{"compound": "Ba2Sc2O5", "space_group": "Cm", "system": "N substituting for O (4-fold site), 1 in 20", "method": "r²SCAN", "net spin magnetic moment per cell [Bohr magnetons]": 1, "maximum spin magnetic moment on a single atom [Bohr magnetons]": 0.694}
{"compound": "tetragonal Nb4ZnSi", "space_group": "P4/mcc, #124", "method": "r²SCAN", "a-axis length [Å]": 6.225, "c-axis length [Å]": 5.106}
{"compound": "CrB-type ZrSi", "system": "point defect Mn_Si, 1 in 12", "method": "HSE", "substitution energy [eV]": 2.19}
{"compound": "tetragonal Mg2CuInS4", "space_group": "I-42m, #121", "system": "point defect Cl_S, 1 in 16", "method": "HSE", "remark": "doubtful: it includes the strain energy of another functional's geometry", "substitution energy [eV]": 1.03}